Task: estimate the r²SCAN+rVV10 result for As2 Sr1 Zr1 (R-3m, No. 166).
Answer: density of states at the Fermi level 0.11 per eV per atom

Task: estimate the r2SCAN result for Al5 Ga1 Ti2 (Pbam, No. 55) (remark: metallic, and in good metals electrons carry most of the heat).
Answer: bulk-to-shear modulus ratio 1.56, longitudinal elastic wave velocity (v_l) 7.28 km/s, transverse sound velocity 4.28 km/s, Debye velocity 4.75 km/s, Debye characteristic temperature 568 K and κ_L,min 1.4 W/mK

Task: estimate the r2SCAN result for N3 Ta1 Zn2 (Cmc2_1, No. 36).
Answer: modulus of elasticity in shear 60.4 GPa, modulus of elasticity in tension 161 GPa, Poisson's ratio 0.33, ρ 7.78 g/cm³, bulk modulus of elasticity 156 GPa and universal anisotropy factor A_U 0.03

Q: What does r2SCAN give for Eu2 O2 S2 V1 Zn1 (P3m1, No. 156)?
A: The Drude plasma frequency is 0.53 eV, the rms electron group velocity at E_F is 0.80 ×10⁵ m/s, the resistivity–mean free path product (ρλ) is 176 ×10⁻¹⁶ Ω m², the minimum plasma frequency is 0.00 eV, the largest principal plasma frequency is 0.65 eV and the product of resistivity and electron mean free path along the most favourable axis is 117 ×10⁻¹⁶ Ω m².